Calculated properties

Ba2CaWO6 (R-3) by r²SCAN -> magnitude of the O quadrupole coupling constant 0.159 MHz, position of the highest-frequency peak in the oxygen NQR spectrum 0.044 MHz
rhombohedral Np₃MnLi₃Se₈ (R3̄m, rhombohedral) by r²SCAN -> average Li Bader charge 0.91 e, average Mn Bader charge 1.21 e, average Np Bader charge 1.82 e, average Se Bader charge -1.18 e
rhombohedral Sn₂Pt₇Sr₃ (R3̄m, rhombohedral), Mössbauer signal from 119Sn nuclei by r²SCAN -> Sn IS vs. CaSnO₃ or SnO₂ 1.59 mm/s, quadrupole splitting (QS) at the Sn site 0.98 mm/s, principal component of the electric field gradient at the tin site -11.8 ×10²¹ V/m², EFG asymmetry parameter η at the Sn site 0.00
tetragonal Rh₂VNb₅ (P4̄m2, tetragonal) by r²SCAN -> Drude plasma frequency 3.54 eV, rms electron group velocity at EF 3.78 ×10⁵ m/s, figure of merit ρ0λ 15.8 ×10⁻¹⁶ Ω m², minimum plasma energy ħω_p 3.34 eV, highest plasma frequency ωp in any direction 3.64 eV, product of resistivity and electron mean free path along the most favourable axis 15.4 ×10⁻¹⁶ Ω m²
TlMnZrTe3 (Cmcm) by r2SCAN+rVV10 -> average Tl Bader charge 0.51 e, average Mn Bader charge 0.79 e, average Zr Bader charge 1.65 e, average Te Bader charge -0.98 e
trigonal Ti₂NiAg₂S₆ (P3̄1m, trigonal) by r²SCAN -> avg. spin mag. moment per Ni (own + induced) 2 μB
Mg3Pd2Ga2 (R-3m) by r²SCAN -> average Mg Bader charge 1.55 e, average Pd Bader charge -1.99 e, average Ga Bader charge -0.34 e
La4NiB14 (P4/mnc) by r²SCAN -> distance between nearest boron atoms 1.77 angstrom, nearest-neighbour Ni–B distance 2.29 angstrom, nearest-neighbour La–B distance 2.78 angstrom
triclinic W₂CrTeO₁₂ (P1, triclinic) by r²SCAN -> chromium 3d occupation number per atom 3.8, band center ε_3d − E_VBM of occupied Cr states -4.08 eV, tungsten 5d occupation number per atom 3.1, band center ε_5d − E_VBM of occupied W states -4.11 eV, tellurium 5s occupation number per atom 0.6, band center ε_5s − E_VBM of occupied Te states -9.97 eV
monoclinic SnGa₂Ag₂ (C2/m, monoclinic) by r²SCAN -> orbital-resolved DOS at EF for Ag 4d (eV⁻¹ per Ag atom) 0.059, orbital-resolved DOS at EF for Ga 4s (eV⁻¹ per Ga atom) 0.12, orbital-resolved DOS at EF for Ga 4p (eV⁻¹ per Ga atom) 0.28, orbital-resolved DOS at EF for Sn 5s (eV⁻¹ per Sn atom) 0.080, orbital-resolved DOS at EF for Sn 5p (eV⁻¹ per Sn atom) 0.37
Co2MoAl (P4/mmm) by r²SCAN -> magnitude of the Mo quadrupole coupling constant 1.48 MHz, position of the highest-frequency peak in the molybdenum NQR spectrum 0.445 MHz, principal component of the electric field gradient at the aluminum site -0.12 ×10²¹ V/m², EFG asymmetry parameter η at the Al site 0.00, magnitude of the Al quadrupole coupling constant 0.424 MHz, position of the highest-frequency peak in the aluminum NQR spectrum 0.127 MHz
Ba3B10O17Br2 (C2/c) by r²SCAN -> nearest-neighbour B–O distance 1.35 angstrom, nearest-neighbour Ba–O distance 2.67 angstrom, nearest-neighbour Ba–Br distance 3.25 angstrom
monoclinic Cr₄Ti₂Si₃C₃ (C2/c, monoclinic) by r²SCAN -> average Bader volume of Ti 9.2 Å³, average Bader volume of Cr 9.0 Å³, average Bader volume of Si 16.5 Å³, average Bader volume of C 10.1 Å³
orthorhombic Na₂UO₉P₂ (Pna2₁, orthorhombic) by r2SCAN shifted to the HSE06 gap -> refractive index at 589 nm for light polarized along a 1.70, b-axis refractive index at 589 nm 1.73, n (E ∥ c, λ = 589 nm) 1.69
rhombohedral MnV₃Zr₂ (R3̄m, rhombohedral) by r²SCAN -> cell volume per atom 16.7 Å3/atom
monoclinic Al₃Au₂Y (C2/m, monoclinic) by r²SCAN -> C11 187 GPa, C12 80.3 GPa, C13 76.2 GPa, C22 182 GPa, C23 83.5 GPa, C33 162 GPa